Simulation summary

- a-InGaZnO (In:Ga:Zn = 1:2:1), O atom (bonded to 1 In and 2 Ga; 3.79 Å from the defect) at an O vacancy (charge +2; the missing O was bonded to 3 Ga; nearest metals Ga at 2.5 Å, Ga at 2.7 Å, Ga at 3.3 Å, Zn at 3.3 Å and Zn at 3.4 Å): r2SCAN (remark: not checked against measurements; a learned potential made the glass; includes a lasting rearrangement of the glass; without the cell's charged background, about 0.2 eV higher per unit of positive charge; with the core hole its sign may differ) initial-state O 1s binding-energy shift (relative to its element's mean in the defect-free film) -0.35 eV, initial-state O 1s binding-energy shift (relative to the same atom without the defect) -0.15 eV
- InGaZnO$_4$ (amorphous, low density, 4.75 g/cm³), O atom (bonded to 2 In and 1 Zn; to 3 In and 1 Zn without the defect; 3.05 Å from the defect) at interstitial H (charge -1; as a hydroxyl; nearest metals Ga at 2.4 Å, In at 2.5 Å, In at 2.6 Å, In at 2.8 Å and Ga at 3.0 Å): r2SCAN (remark: not checked against measurements; a learned potential made the glass; it may ionize in a larger cell; metals trap two of the electrons, and in HSE06 such forms are almost never as stable as charge +1; without the cell's charged background, about 0.2 eV higher per unit of positive charge; with the core hole its sign may differ) initial-state O 1s binding-energy shift (relative to its element's mean in the defect-free film) -0.96 eV, initial-state O 1s binding-energy shift (relative to the same atom without the defect) -0.95 eV
- amorphous ternary oxide containing gallium and zinc in a mole ratio of 5 to 1, O atom (bonded to 2 Ga and 1 Zn; 2.69 Å from the defect) at interstitial H (charge -1; as a hydroxyl; nearest metals Ga at 2.5 Å, Ga at 2.6 Å, Ga at 2.6 Å, Ga at 2.7 Å and Ga at 2.8 Å): r2SCAN (remark: not checked against measurements; a learned potential made the glass; metals trap two of the electrons, and in HSE06 such forms are almost never as stable as charge +1; without the cell's charged background, about 0.2 eV higher per unit of positive charge; with the core hole its sign may differ) initial-state O 1s binding-energy shift (relative to its element's mean in the defect-free film) -0.14 eV, initial-state O 1s binding-energy shift (relative to the same atom without the defect) -0.23 eV
- amorphous ternary oxide containing indium and gallium in a mole ratio of 3 to 1, O atom (neighbours In at 2.13 Å (which has 6 O), In at 2.16 Å (6 O), In at 2.16 Å (6 O), In at 2.18 Å (6 O)), no defects, quench #1: r2SCAN (remark: not checked against measurements; a learned potential made the glass) initial-state O 1s binding-energy shift (relative to its element's mean in the defect-free film) 0.28 eV